hydroxylated monoclinic ZrO$_2$($\bar{1}$11) with 4.5 bridging OH nm⁻², reaction C4H12NOSi* + H2O → C4H13NOSi + OH* at a full inhibitor layer of bis(dimethylamino)dimethylsilane (bound by SiMe2(NMe2)2 + H* → SiC4H12N* + C2H7N; 2.3 per nm²), surface cell area 1.33 nm², p = 10 Pa / transition-state theory on rev-vdW-DF2//r²SCAN+rVV10 (remark: r2SCAN+rVV10 missed its lab check on layers' densities and losses; a higher saddle may lie on the way) / activation energy for reaction out of the adsorbed state from the Arrhenius equation at 250 °C: 1.32 eV / log10 of the rate constant from the adsorbed state in s⁻¹ at 250 °C: -0.1 / log10 of the reverse rate constant in s⁻¹ at 250 °C: 3.1 / log10 of the reaction probability at 250 °C: -9.1
SiO$_2$/Si$_{0.75}$Ge$_{0.25}$(001) stack with the Si$_{0.75}$Ge$_{0.25}$ coherently strained to silicon, Ge atom (bonded to 3 Si at 2.38 to 2.39 Å and 1 Ge at 2.42 Å; 3.7 Å from the defect's centre; 4.8 Å into the Si0.75Ge0.25 from the interface) at a Si vacancy (charge -1; spin moment 1 μB; 4.8 Å into the Si0.75Ge0.25 from the interface) in a stack / r²SCAN ΔSCF on HSE06 geometries (remark: atoms' shifts narrowly missed their lab check; one small model of the interface; the alloy is an ordered stand-in; the mean of any spin-split line) / ΔE$_B$(Ge 2p) with respect to the mean E$_B$ inside the Si$_{0.75}$Ge$_{0.25}$ without the defect: -0.49 eV